DFT results

* tetragonal AgSrSeBr in P4/nmm, #129: PET-MAD-S 1.6 (machine-learned potential) E_form -1.5 eV atom⁻¹
* Ni4GeSi in Pmn21, +1% uniaxial strain along [010]: GGA-PBEsol longest center-to-vertex distance in the Ge coordination polyhedron 2.725 Å, average transverse strain -0.315 %